CuPtCo in P4mm, (110) facet, 3.8 Å film; DFT (r2SCAN); surface energy 2.04 J/m2
SnZnAu2Sr in I-4m2, (100) facet, 8.8 Å film; DFT (r2SCAN); surface energy 0.79 J/m2
TiPt2 in Immm, (010) surface, 11.3 Å film; vdW-DF-cx (remark: doubtful: it includes the strain energy of another functional's geometry); surface energy 2.93 J/m2
Sc5As4S in I4/m, (110) facet, 12.0 Å film; HISS (remark: doubtful: it includes the strain energy of another functional's geometry); surface energy 1.23 J/m2
IrAsTe in P21/c, (110) surface, 13.1 Å film; DFT (r2SCAN); surface energy 1.48 J/m2
TiRhZn in P-3m1, (11-20) surface, 8.7 Å film; DFT (r2SCAN); surface energy 1.76 J/m2
VCrTlI6 in P312, (11-20) facet, 3.5 Å film; DFT (r2SCAN) (remark: doubtful: it includes the strain energy of another functional's geometry); surface energy 0.16 J/m2
PdCoZr4 in P4/mcc, (101) facet, 6.2 Å film; DFT-PBEsol; surface energy 1.92 J/m2